First-principles data

lithium magnesium germanate in Pmn21 / r2SCAN+U, scaled to measurement / energy of Mn²⁺'s emission from r2SCAN+U: 2.44 eV
ZnBaCl4 in Pbcn / r2SCAN+U, scaled to measurement / energy of Mn²⁺'s emission from r2SCAN+U: 1.99 eV